an O vacancy decorated with 2 H atoms in the interfacial region of SiO2 on the polar faces of GaN (amorphous SiO2 on GaN(0001) (Ga face), interface no. 1, 0.7 Å from the interface into the SiO2) was studied in DFT-r2SCAN (remark: one site in one model; shallow levels aren't counted), where its lowest-energy charge state with the Fermi level at the GaN valence band edge equals 2 e and its q(E_F = E_CBM), GaN equals 0.00 e.
Within HISS, Si3N4/GaN(1-100) interface with a nearby nitrogen vacancy (4.4-Å depth into GaN relative to interface 2, bonded to 4 Ga atoms) (remark: one site in one model; shallow levels aren't counted) is found to have a lowest-energy charge state with the Fermi level at the GaN valence band edge of 1 e and a q(E_F = E_CBM), GaN of -1 e.
an N vacancy with added F near the interface of Al2O3 on GaN(0001) (6.2 Å into the GaN from interface 2, the N face, (000-1), of GaN against Al2O3) was studied in TASK (remark: one site in one model; shallow levels aren't counted), where its lowest-energy charge state with the Fermi level at the GaN valence band edge equals 2 e and its q(E_F = E_CBM), GaN equals 0.00 e.